With r2SCAN+rVV10//rev-vdW-DF2, we obtain for CH3F adsorbed on Mo(111) (remark: the same calculation in rev-vdW-DF2 missed its lab check on binding energies) a harmonic-oscillator adsorption free energy at 10 Pa, 200 °C of 0.50 eV, a harmonic-oscillator adsorption free energy at 10 Pa, 300 °C of 0.70 eV and a harmonic-oscillator adsorption free energy at 10 Pa, 400 °C of 0.89 eV.
Calculations on IrF₅* on Ir(211) with r2SCAN+rVV10//rev-vdW-DF2 (remark: the same calculation in rev-vdW-DF2 missed its lab check on binding energies) yield a harmonic-oscillator adsorption free energy at 10 Pa, 200 °C of -3.71 eV, a harmonic-oscillator adsorption free energy at 10 Pa, 300 °C of -3.41 eV and a harmonic-oscillator adsorption free energy at 10 Pa, 400 °C of -3.11 eV.
Calculations on CH2CHOH adsorbed on Ru(0001) with r2SCAN+rVV10//rev-vdW-DF2 (remark: the same calculation in rev-vdW-DF2 missed its lab check on binding energies) yield a harmonic-oscillator adsorption free energy at 10 Pa, 200 °C of -0.52 eV, a harmonic-oscillator adsorption free energy at 10 Pa, 300 °C of -0.24 eV and a harmonic-oscillator adsorption free energy at 10 Pa, 400 °C of 0.03 eV.
With RPBE//rev-vdW-DF2, we obtain for CH₂CNH adsorbed on the Ni/Si termination of NiSi(111) (remark: the same calculation in rev-vdW-DF2 missed its lab check on binding energies) a harmonic-oscillator adsorption free energy at 10 Pa, 200 °C of -0.27 eV, a harmonic-oscillator adsorption free energy at 10 Pa, 300 °C of 0.03 eV and a harmonic-oscillator adsorption free energy at 10 Pa, 400 °C of 0.32 eV.
Calculations on Ni(EtCp)2 adsorbed on Ni(111) with r2SCAN+rVV10//rev-vdW-DF2 (remark: the same calculation in rev-vdW-DF2 missed its lab check on binding energies) yield a harmonic-oscillator adsorption free energy at 10 Pa, 200 °C of -0.47 eV, a harmonic-oscillator adsorption free energy at 10 Pa, 300 °C of -0.16 eV and a harmonic-oscillator adsorption free energy at 10 Pa, 400 °C of 0.14 eV.
Calculations on SiBr3CH3 adsorbed on Si-terminated hexagonal MoSi2(10-11) with rev-vdW-DF2 (remark: this method missed its lab check on binding energies) yield a harmonic-oscillator adsorption free energy at 10 Pa, 200 °C of 0.74 eV, a harmonic-oscillator adsorption free energy at 10 Pa, 300 °C of 1.00 eV and a harmonic-oscillator adsorption free energy at 10 Pa, 400 °C of 1.25 eV.
With r2SCAN+rVV10//rev-vdW-DF2, we obtain for SiH3OCH(CH3)2 adsorbed on Si-terminated C54-TiSi2(111) (remark: the same calculation in rev-vdW-DF2 missed its lab check on binding energies) a harmonic-oscillator adsorption free energy at 10 Pa, 200 °C of 0.58 eV, a harmonic-oscillator adsorption free energy at 10 Pa, 300 °C of 0.85 eV and a harmonic-oscillator adsorption free energy at 10 Pa, 400 °C of 1.12 eV.
With RPBE//rev-vdW-DF2, we obtain for atomic F adsorbed on Si-terminated NiSi2(111) (remark: the same calculation in rev-vdW-DF2 missed its lab check on binding energies) a harmonic-oscillator adsorption free energy at 10 Pa, 200 °C of -4.00 eV, a harmonic-oscillator adsorption free energy at 10 Pa, 300 °C of -3.79 eV and a harmonic-oscillator adsorption free energy at 10 Pa, 400 °C of -3.58 eV.
With RPBE//rev-vdW-DF2, we obtain for Al(C₂H₅)I₂ on Al-terminated θ-CuAl₂(001) (remark: the same calculation in rev-vdW-DF2 missed its lab check on binding energies) a harmonic-oscillator adsorption free energy at 10 Pa, 200 °C of 0.31 eV, a harmonic-oscillator adsorption free energy at 10 Pa, 300 °C of 0.59 eV and a harmonic-oscillator adsorption free energy at 10 Pa, 400 °C of 0.86 eV.
Calculations on CH₂CCH₂ adsorbed on the Al/Rh termination of RhAl(110) with rev-vdW-DF2 (remark: this method missed its lab check on binding energies) yield a harmonic-oscillator adsorption free energy at 10 Pa, 200 °C of -0.29 eV, a harmonic-oscillator adsorption free energy at 10 Pa, 300 °C of -0.03 eV and a harmonic-oscillator adsorption free energy at 10 Pa, 400 °C of 0.24 eV.
Calculations on SiH₃F adspecies on the Si termination of Mo₃Si(110) with r2SCAN+rVV10//rev-vdW-DF2 (remark: the same calculation in rev-vdW-DF2 missed its lab check on binding energies) yield a harmonic-oscillator adsorption free energy at 10 Pa, 200 °C of -0.46 eV, a harmonic-oscillator adsorption free energy at 10 Pa, 300 °C of -0.21 eV and a harmonic-oscillator adsorption free energy at 10 Pa, 400 °C of 0.05 eV.
Calculations on SiI₃N(CH₃)₂(ads) on Si-terminated WSi₂(112), tetragonal phase with r2SCAN+rVV10//rev-vdW-DF2 (remark: the same calculation in rev-vdW-DF2 missed its lab check on binding energies) yield a harmonic-oscillator adsorption free energy at 10 Pa, 200 °C of 0.29 eV, a harmonic-oscillator adsorption free energy at 10 Pa, 300 °C of 0.60 eV and a harmonic-oscillator adsorption free energy at 10 Pa, 400 °C of 0.90 eV.
Calculations on RhF3 adsorbed on Si-terminated MnP-type RhSi(011) (axes b < a < c) with rev-vdW-DF2 (remark: this method missed its lab check on binding energies) yield a harmonic-oscillator adsorption free energy at 10 Pa, 200 °C of -3.78 eV, a harmonic-oscillator adsorption free energy at 10 Pa, 300 °C of -3.50 eV and a harmonic-oscillator adsorption free energy at 10 Pa, 400 °C of -3.22 eV.
Calculations on IrCl(CO)₃ adsorbed on the Al/Ir termination of IrAl(110) with r2SCAN+rVV10//rev-vdW-DF2 (remark: the same calculation in rev-vdW-DF2 missed its lab check on binding energies; some starts fell apart, so it may be short-lived) yield a harmonic-oscillator adsorption free energy at 10 Pa, 200 °C of -2.01 eV, a harmonic-oscillator adsorption free energy at 10 Pa, 300 °C of -1.71 eV and a harmonic-oscillator adsorption free energy at 10 Pa, 400 °C of -1.40 eV.
With r2SCAN+rVV10//rev-vdW-DF2, we obtain for Rh(C2H4)2Cp adsorbed on Rh(111) (remark: the same calculation in rev-vdW-DF2 missed its lab check on binding energies; the slab's lower magnetic state isn't used) a harmonic-oscillator adsorption free energy at 10 Pa, 200 °C of -0.47 eV, a harmonic-oscillator adsorption free energy at 10 Pa, 300 °C of -0.19 eV and a harmonic-oscillator adsorption free energy at 10 Pa, 400 °C of 0.07 eV.
With optB88-vdW//rev-vdW-DF2, we obtain for Al(CH3CH(CH2)CH3)2(iPr-amd) adsorbed on Al/Co-terminated CoAl(110) (iPr-amd: N,N'-diisopropylacetamidinate) (remark: the same calculation in rev-vdW-DF2 missed its lab check on binding energies) a harmonic-oscillator adsorption free energy at 10 Pa, 200 °C of 0.27 eV, a harmonic-oscillator adsorption free energy at 10 Pa, 300 °C of 0.63 eV and a harmonic-oscillator adsorption free energy at 10 Pa, 400 °C of 1.00 eV.